Calculations on Cu4ICl3 (space group P-43m, cubic) with SevenNet-0 (machine-learned potential) yield a cell volume per atom of 21.7 Å^3/atom.
Calculations on SnAu2Ba2 (space group Immm, orthorhombic) with PBEsol yield a cell volume per atom of 29.1 Å^3/atom.
With PBEsol, we obtain for InAg2Ca (space group P63/mmc, hexagonal) a cell volume per atom of 22.0 Å^3/atom.
With r2SCAN, we obtain for KCsH2Br4 (space group I422, tetragonal) a cell volume per atom of 31.9 Å^3/atom.